Simulation summary

Ba₂OTe(001) deposited on In₂Si₂O₇(110) by r²SCAN+rVV10 -> work of separation 0.60 J/m², shortest distance across 2.75 Å, interface dipole -1.45 eV
InAlAs₂(001) covered by ZrNi by r²SCAN with HSE06 band edges (remark: this method failed its lab check) -> electron barrier 0.39 eV, hole barrier 0.98 eV
Si₂CN₄(100) deposited on Cu₂ZnSiTe₄(110) by r²SCAN+rVV10 -> work of separation 0.45 J/m², shortest distance across 1.92 Å, interface dipole 0.21 eV
substitutional Te on the Si site at the C49-TiSi₂(131)/Si(111) interface, 2D concentration of 0.65×10¹⁴ atoms per cm² by r2SCAN meta-GGA (remark: the reference site may not be converged; an idealized interface; this method failed its lab check) -> segregation energy (from the interior of Si) -2.23 eV, segregation energy (from the interior of C49-TiSi2) -2.36 eV